DFT results

## H-precovered 4H-SiC(0001) surface with bilayer steps, bare only where the reaction needs open sites, reaction BH3(g) → BH2* + H* (dissociative adsorption; BH2 goes to the C atom and H to the Si atom) at an atom of a step's edge and a top atom bonded to it (bare C and bare Si), lateral cell area of 2.62 nm²
r2SCAN+rVV10 results
length of the newly formed B-C bond in the product: 1.55 Å
length of the newly formed H-Si bond in the product: 1.49 Å